When a Rh interstitial defect in 4H-SiC (space group P6₃mc) (4H stacking, Q = +2 e, electron spin 1/2, symmetry ≈ Cs) is calculated with hybrid DFT (HSE06), the net spin on all the C atoms is 0.28 electrons, the net spin on all the Rh atoms is 0.53 electrons and the net spin on all the Si atoms is 0.18 electrons.